Calculated properties

crystal & symmetry & system & theory & remark & result \\
\hline
ScPt$_{6}$In & P4/mmm, No. 123 & Ge substituting for In, 1/4 substitution & DFT (PBEsol) & - & energy of substitution 0.43 eV \\
Pb$_{2}$ZnSnTe$_{4}$ & P4/mmm, No. 123 & - & vdW-DF-cx & doubtful & density of states within about 0.4 eV of the Fermi energy 0.239 states/eV per atom \\
SrCaCu$_{2}$F$_{8}$ & I$\bar{4}$, No. 82 & In substituting for Cu (site 2 of 2), 1/8 substitution & r2SCAN+D3(BJ) & - & net spin magnetic moment per cell 6 μ_B; largest atomic spin magnetic moment 0.774 μ_B \\
Ca$_{8}$AuBi$_{5}$ & I$\bar{4}$, No. 82 & neutral Bi-on-Ca antisite (site 2 of 2), 28-atom simulation cell & SCAN+rVV10 & - & net spin magnetic moment per cell 0.999 μ_B; largest atomic spin magnetic moment 0.092 μ_B \\